Simulation summary

A nanosheet of VNbSe4 (P2/m) (2 layers) was studied in vdW-DF-cx, where its largest spin moment on one atom equals 1.067 μB.
Within DFT-PBEsol, CeNiAs (P6_3/mmc) is found to have a largest spin moment on one atom of 0.601 μB.
N substituting for O (next to 3 Mg and 1 Zn) in MgZn2O3 (P3m1) (8.33% N) was studied in DFT (r2SCAN) (remark: doubtful), where its largest spin moment on one atom equals 0.508 μB.
Within vdW-DF2, a (11-20)-oriented surface of copper chromium disulfide (CuCrS2) (R3m) (5.2 Å film) is found to have a largest spin moment on one atom of 3.242 μB.
Hf2TiVO8 (C222) was studied in DFT (r2SCAN), where its largest spin moment on one atom equals 1.002 μB.
Within DFT-PBEsol, a (11-20)-oriented surface of Rb2LiFeF6 (P-3m1) (6.1 Å film) is found to have a largest spin moment on one atom of 4.095 μB.
Within hybrid DFT (HSE06), a nanosheet of chromium silicon tritelluride (CrSiTe3) (R-3) (1 layer) is found to have a largest spin moment on one atom of 3.444 μB.
Hf2Ti2VN5 (Imm2) was studied in DFT (r2SCAN) (remark: doubtful), where its largest spin moment on one atom equals 1.460 μB.
A (001)-oriented surface of vanadium difluoride (VF2) (P4_2/mnm) (4.9 Å film) was studied in PBE+U, where its largest spin moment on one atom equals 2.788 μB.
Sr6Mg11AlSb12 (P31m) was studied in DFT (r2SCAN) (remark: doubtful), where its largest spin moment on one atom equals 0.004 μB.
A neutral Mo-on-Te antisite defect in MoSTe (P-3m1) (under +3% of biaxial strain in the (0001) plane (on the ordered crystal's own axes), 24-atom cell) was studied in rev-vdW-DF2, where its largest spin moment on one atom equals 1.307 μB.
Within DFT (LDA), a neutral W vacancy in a sheet of tungsten(IV) telluride (WTe2) (36-atom cell) is found to have a largest spin moment on one atom of 0.088 μB.